Calculated properties

ordered Hf0.5Zr0.5Se2 [#10] by r2SCAN+rVV10 → cell volume per atom 25.4 Å³/atom
GaTl4Cl5 [#79] by GGA-PBE → ρ_calc 5.21 g/cc, energy above the convex hull of competing phases 29 meV/atom, cohesive energy 2.76 eV/atom